Simulation summary

crystal; symmetry; system; method; remark; result
ScPd2Sn; P63/mmc; (10-10) surface, 7.7 Å film; r2SCAN meta-GGA; -; density of states within about 0.2 eV of the Fermi level 0.692 states/eV per atom
Mg2SnSiN4; P2221; -; DFT (PBEsol); -; formation energy -0.80 eV per atom
A15 niobium-germanium; -; scandium replacing germanium, 1 in every 8 substituted; r2SCAN meta-GGA; -; "lattice constant a 5.167 Å; mean distance from the doped site to its 12 nearest neighbours 2.951 Å; change in volume per atom 1.187 %"
BPd2; Pnnm, orthorhombic; gallium replacing boron, 1 in every 8 substituted; WC; doubtful: it includes the strain energy of another functional's geometry; substitution energy 0.82 eV
Ni2Ru2W; Fmm2, orthorhombic; -; DFT (PBEsol); -; elastic Debye temperature 423.2 K
NbMo4; I4/m; Ta substituting for Nb, 1 in 5; r2SCAN+rVV10; -; density of states within about 0.4 eV of the Fermi level 0.501 states/eV per atom
Fe3Co2; P4/mmm; (110) surface, 4.0 Å film; MEAM (force field); -; surface energy 2.27 J/m²
Ac4BrGe4I3Mg4; Pm, monoclinic; -; PET-OMat-S (machine-learned potential); doubtful: it includes the strain energy of another functional's geometry; formation energy -1.01 eV per atom
BaCu3O4; Cmmm, orthorhombic; -; PBEsol+DMFT; -; "largest lasting moment of a d shell in the paramagnet 0.463 μB; largest instantaneous moment of a d shell 0.909 μB; mass enhancement of the quasiparticles 3.191"
Cu8Sb; -; (110) film, about 11 Å thick, with Au for the outermost Cu; MS1; -; work function 5.41 eV
IrZnZr2; P21/m, monoclinic; (010)-oriented surface, film 6.5 angstroms in thickness; r2SCAN meta-GGA; -; "mean distance to the nearest neighbour 2.680 Å; distance between the film's outermost nuclei 4.791 Å; shortest distance between two atoms 2.595 Å"
AuNi2Zn; Pmmn, orthorhombic; -; r2SCAN meta-GGA; -; formation energy -0.06 eV per atom
ThZn4; I4/mmm, tetragonal; (100)-oriented surface, film 6.3 angstroms in thickness; HSEsol; -; density of states within about 0.2 eV of the Fermi level 0.747 states/eV per atom
Al4Co5Ta; P4/mmm, tetragonal; (110)-oriented surface, film 7.9 angstroms in thickness; BLYP; -; density of states within about 0.2 eV of the Fermi level 0.814 states/eV per atom
Ti3GaO6; R3; -; rVV10; doubtful: it includes the strain energy of another functional's geometry; formation energy -2.74 eV per atom
AlF6K2; -; (10-10) surface slab, ~10 Å thick, indexed on the ordered crystal's axes; DFT (PBEsol); -; "lattice constant a 4.599 Å; lattice constant b 5.605 Å; mean distance to the nearest neighbour 2.009 Å; height between the outermost atoms 7.784 Å"
Mo5Ti2V; I4/mmm, tetragonal; tantalum replacing vanadium, 1 in every 4 substituted; vdW-DF3-opt2; doubtful: it includes the strain energy of another functional's geometry; substitution energy -0.17 eV
Ag2SeSrTe; P3m1, trigonal; (11-20)-oriented surface, film 9.0 angstroms in thickness; revTPSS; -; ionization potential 4.38 eV
PbYbZn; P63mc, hexagonal; (10-10)-oriented surface, film 16.3 angstroms in thickness; DFT (PBEsol); -; surface energy 1.07 J/m²
In3Se2S; C2/m; -; DD-r2SCANH; -; "computed widest gap near the Fermi level 1.975 eV; computed gap between filled and empty levels 1.975 eV"
Al2In2NP3; Pmm2, orthorhombic; germanium replacing phosphorus (site 1 of 2), 1 in every 12 substituted; AM05; doubtful: it includes the strain energy of another functional's geometry; substitution energy 1.82 eV
Mo2V2S3Se5; Pm; Nb substituting for Mo (next to 4 S and 2 Se), 1 in 4; HSE06 hybrid DFT; -; largest spin moment on one atom 1.289 μB
SSeSi; Cmmm, orthorhombic; arsenic replacing selenium, 1 in every 16 substituted; HSE06+D3(BJ); -; "computed gap between filled and empty levels 1.778 eV; net spin moment of the cell 1 μB; largest spin moment on one atom 0.412 μB"
Ta7Mo; P2/m; W substituting for Ta (site 2 of 4), 1 in 28; r2SCAN meta-GGA; -; density of states within about 0.4 eV of the Fermi level 1.113 states/eV per atom